Calculated properties

We ran PBE0-D4//rev-vdW-DF2 on the process 2 BeCl2(cr) → Be2Cl4(g) (chain structure, space group Ibam, 2 formula units per primitive cell) (remark: the same calculation in rev-vdW-DF2 missed its lab check on differences between like compounds) and found that its energy of sublimation in the static-lattice approximation is 164.7 kJ mol⁻¹ and its sublimation enthalpy ΔH_sub at 298 K is 160.8 kJ mol⁻¹.
We ran r2SCAN+rVV10//rev-vdW-DF2 on the sublimation Cu3(C5H4F3N2)3(s) → Cu3(C5H4F3N2)3(g) (C5H4F3N2 has SMILES Cc1cc(C(F)(F)F)n[n-]1) (molecular crystal, space group Cc, 2 formula units per primitive cell) (remark: the same calculation in rev-vdW-DF2 missed its lab check on differences between like compounds) and found that its energy of sublimation in the static-lattice approximation is 205.1 kJ mol⁻¹ and its heat of sublimation at 298 K (approximated as static energy − 2RT) is 200.2 kJ mol⁻¹.
We ran r2SCAN+rVV10//rev-vdW-DF2 on solid-phase Al(NH3)Cl3 (molecular solid, SG Pbca, 8 f.u./cell) (remark: the same calculation in rev-vdW-DF2 missed its lab check on differences between like compounds) and found that its energy of sublimation in the static-lattice approximation is 113.7 kJ mol⁻¹ and its sublimation enthalpy ΔH_sub at 298 K is 109.2 kJ mol⁻¹.
We ran rev-vdW-DF2 on solid Ru(C13H19)2 (C13H19 has SMILES C=C(C)[CH-]C1=CCC2CC1C2(C)C) (molecular crystal, space group P21, 2 formula units per primitive cell, hypothetical packing copied from the Fe analogue) (remark: this method missed its lab check on differences between like compounds; this functional's sublimation energies depend on the pseudopotentials) and found that its energy of sublimation in the static-lattice approximation is 134.8 kJ mol⁻¹, its heat of sublimation at 298 K (approximated as static energy − 2RT) is 129.8 kJ mol⁻¹, its energy required to separate the crystal into isolated molecules frozen at their crystal geometry is 138.3 kJ mol⁻¹ and its molecular relaxation energy (gas-phase minimum minus isolated molecule at its crystal geometry) is -3.5 kJ mol⁻¹.
We ran r2SCAN+rVV10//rev-vdW-DF2 on solid-phase Zr(C12H22N2Si2)2 (molecular solid, C2/c, 2 f.u. per primitive cell) (remark: the same calculation in rev-vdW-DF2 missed its lab check on differences between like compounds) and found that its energy of sublimation in the static-lattice approximation is 171.3 kJ mol⁻¹ and its heat of sublimation at 298 K (approximated as static energy − 2RT) is 166.4 kJ mol⁻¹.
We ran r2SCAN+rVV10//rev-vdW-DF2 on solid Zn(Et)2 (molecular solid, I41md, 2 f.u. per primitive cell) (remark: the same calculation in rev-vdW-DF2 missed its lab check on differences between like compounds) and found that its energy of sublimation in the static-lattice approximation is 79.7 kJ mol⁻¹ and its sublimation enthalpy ΔH_sub at 298 K is 75.4 kJ mol⁻¹.
We ran r2SCAN-D4//rev-vdW-DF2 on solid Al(hfac)3 (molecular crystal, SG P21/c, 4 f.u./primitive cell, hypothetical packing modeled on the Cr analog) (remark: the same calculation in rev-vdW-DF2 missed its lab check on differences between like compounds) and found that its energy of sublimation in the static-lattice approximation is 123.2 kJ mol⁻¹, its sublimation enthalpy ΔH_sub at 298 K is 117.4 kJ mol⁻¹ and its D4 contribution to ΔE_sub (static) is 77.4 kJ mol⁻¹.
When the sublimation 1/2 Ga2(NEt2)2(tBu)2Cl2(s) → GaC8ClH19N(g) (molecular crystal in the P-1 structure, primitive cell of 1 formula unit) is calculated with r2SCAN+rVV10//rev-vdW-DF2 (remark: the same calculation in rev-vdW-DF2 missed its lab check on differences between like compounds), the energy of sublimation in the static-lattice approximation is 183.0 kJ mol⁻¹ and the sublimation enthalpy ΔH_sub at 298 K is 177.2 kJ mol⁻¹.
When solid Al(C2H6Se)Cl3 (C2H6Se has SMILES C[Se]C) (molecular crystal, space group Pbcm, 4 formula units per primitive cell) is calculated with rev-vdW-DF2 (remark: this method missed its lab check on differences between like compounds; this functional's sublimation energies depend on the pseudopotentials), the energy of sublimation in the static-lattice approximation is 96.5 kJ mol⁻¹, the sublimation enthalpy ΔH_sub at 298 K is 91.0 kJ mol⁻¹, the energy required to separate the crystal into isolated molecules frozen at their crystal geometry is 113.6 kJ mol⁻¹ and the molecular relaxation energy (gas-phase minimum minus isolated molecule at its crystal geometry) is -17.1 kJ mol⁻¹.
We ran rev-vdW-DF2 on solid Ga2(NEt2)2(tBu)Cl3 (molecular solid, P21/c, 4 f.u. per primitive cell) (remark: this method missed its lab check on differences between like compounds; this functional's sublimation energies depend on the pseudopotentials) and found that its energy of sublimation in the static-lattice approximation is 129.7 kJ mol⁻¹, its heat of sublimation at 298 K (approximated as static energy − 2RT) is 124.8 kJ mol⁻¹, its energy required to separate the crystal into isolated molecules frozen at their crystal geometry is 133.2 kJ mol⁻¹ and its molecular relaxation energy (gas-phase minimum minus isolated molecule at its crystal geometry) is -3.5 kJ mol⁻¹.
When solid Fe(C6H5O)(C5H5) (C6H5O has SMILES [O-]C=C1C=CC=C1) (molecular P212121 phase with a 4-formula-unit primitive cell) is calculated with r2SCAN+rVV10//rev-vdW-DF2 (remark: the same calculation in rev-vdW-DF2 missed its lab check on differences between like compounds), the energy of sublimation in the static-lattice approximation is 105.2 kJ mol⁻¹ and the sublimation enthalpy ΔH_sub at 298 K is 99.0 kJ mol⁻¹.
We ran r2SCAN+rVV10//rev-vdW-DF2 on the sublimation 1/2 Ta2I10(s) → TaI5(g) (molecular crystal, space group P-1, 1 formula unit per primitive cell, hypothetical packing copied from the Nb analogue) (remark: the same calculation in rev-vdW-DF2 missed its lab check on differences between like compounds) and found that its energy of sublimation in the static-lattice approximation is 125.0 kJ mol⁻¹ and its sublimation enthalpy ΔH_sub at 298 K is 120.1 kJ mol⁻¹.